Calculated properties

formula & system & theory & remark & result \\
\hline
bilayer of PtSSe (Se-Pt-S from the bottom) on GaS midway between AbbA BcA and AbbA CaB stacking & stacking order: bottom → top, anions: uppercase, in-plane lattices: strained to match & optB86b-vdW & not checked against measurements; sensitive to the choice of valence shells & interlayer sliding energy relative to the AbbA BcA registry 11.99 meV per unit cell; interlayer gap Δz between the interfacial atomic planes 3.234 Å \\
gaseous SiF3(hmds) & name: (bis(trimethylsilyl)amino)trifluorosilane & binary-encounter-Bethe (BEB) theory on G0W0 levels//ωB97X-D3(BJ) & this method missed its lab check & maximum total electron ionization cross section σ$_{max}$ 32.1 Å² \\
α-AlF$_3$(01$\bar{1}$2) plus one AlF$_3$ unit & reaction Al* + 3 F* + 3 Hacnac(g) → Al(acnac)3(g) + 3 HF(g) (acnac = 4-iminopent-2-en-2-olate) at the added Al atom (originally bonded to 5 F), lateral cell area of 1.92 nm² & rev-vdW-DF2//r2SCAN+rVV10 & r2SCAN+rVV10 missed its lab check on which materials etch & overall reaction energy per removed atom 2.66 eV \\
hydrogenated amorphous carbon (a-C:H, 36 at.% H, C$_{96}$H$_{54}$ cell) & reaction C-C + HBr → C-Br + H-C of one molecule with one C-C bond, at one 1.58 Å bond picked for a low transition state, with the attacked C bonded to 4 C, and the leaving C to 1 H and 2 C at angles of 110° and 125° to the bond & PBE0-D3(BJ) on r2SCAN+rVV10 geometries & barely checked against measurements; the glass is a bond-switching model; probably about 0.2 eV too low, to judge by coupled cluster on molecules; a higher saddle may lie on the way & TS energy (relative to the isolated molecule and bare glass) 0.44 eV \\
gaseous MoO2Cl2 & name: dichlorodioxomolybdenum & binary-encounter-Bethe (BEB) theory on G0W0 levels//ωB97X-D3(BJ) & not checked against measurements & maximum total electron ionization cross section σ$_{max}$ 13.3 Å²; electron energy at the ionization cross section maximum 82 eV \\
amorphous indium-gallium oxide (2:1 In:Ga) & O atom (neighbours In at 2.06 Å (which has 6 O), In at 2.06 Å (7 O), In at 2.08 Å (6 O)), pristine, quenched model 7, 1 eV broadening, energies calibrated against the measured ZnO peak & r2SCAN with a full core hole & not checked against measurements; a learned potential made the glass & oxygen K-edge photoabsorption cross section at peak 1 of 4 0.97 Mb; σ$_{peak}$ (O K-edge, 2nd of 4 peaks) 0.68 Mb; σ$_{peak}$ (O K-edge XAS, peak 3 of 4) 0.71 Mb; maximum cross-section of the 4th of 4 peaks in the O K-edge absorption spectrum 0.35 Mb \\
amorphous GeSe2 & reaction Se-Se + HBr → Se-Br + H-Se of one molecule with one Se-Se bond, at one 2.34 Å bond picked as typical, with the attacked Se bonded to 1 Se and 1 Ge, and the leaving Se to 1 Se and 1 Ge at an angle of 102° to the bond & r2SCAN+rVV10 & this method missed its lab check on reaction energies; a learned potential made the glass; the attacked bond doesn't fully break & reaction free energy (25 °C, 1 bar of each gas) 0.83 eV; reaction free energy (400 °C, 1 bar of each gas) 1.36 eV; reaction free energy (900 °C, 1 bar of each gas) 2.04 eV \\
amorphous InGaZnO4 with 6.9 OH per nm² & C atom (in C6H19N3OTa; bonded to 3 H and N; one of 6 alike) of the adsorbed product of the step O-Ta(NMe2)4* + H2O → O-Ta(NMe2)3(OH)* + HNMe2 (earlier: Ta(NMe2)5 binds at O-H and loses NMe2 as HNMe2), coverage 0.86 per nm² & r2SCAN on r2SCAN+rVV10 geometries & one small patch, and a learned potential made the glass; the surface is metastable, as it has a lower form; the product may have lower forms & C Bader charge (ground state) 0.28 e; C Bader charge (core-hole state, incl. hole charge) -0.79 e; Bader electrons gained by the adsorbate upon core-hole creation (overestimates the charge transfer) 0.14; peak-to-peak variation of the initial-state carbon 1s shift among like atoms 0.35 eV \\